Computed values

crystal	space group	method	result
SrIrSb	C2/m	r²SCAN+rVV10	mean Bader charge (Sr) 1.41 e; mean Bader charge (Ir) -1.15 e; mean Bader charge (Sb) -0.26 e
La$_2$Zn$_7$Sn	P$\bar{4}$m2	r2SCAN	reflectance (450 nm) 55 %; reflectance (550 nm) 56 %; reflectance (633 nm) 56 %; reflectance (650 nm) 56 %
YIr3B4	P63/m	r2SCAN	mean Bader charge (Y) 1.76 e; mean Bader charge (Ir) -0.59 e; mean Bader charge (B) 0.00 e
La2CoPtO6	R-3	r²SCAN+U	formation energy -2.46 eV per atom
CsCaTiF$_6$	C2/m	r²SCAN+U	formation energy -3.75 eV per atom
La$_2$Ni$_3$Ga$_2$	Cmcm	r2SCAN	absorption of a small sphere in water (400 to 700 nm) 15 μm²/μm³; absorption of a small sphere in water (700 to 1350 nm) 4.9 μm²/μm³
MnGeF$_6$	P2$_1$/c	r²SCAN+U	elastic constant (C11) 45.8 GPa; elastic constant (C12) 25.8 GPa; elastic constant (C13) -16.3 GPa; elastic constant (C22) 65.2 GPa; elastic constant (C23) -1.8 GPa; elastic constant (C33) 111 GPa
La$_2$PtGa$_7$	P$\bar{4}$m2	r2SCAN	width of hyperbolic range 0.00 eV; mean interband ε2 from 800 to 2500 nm 47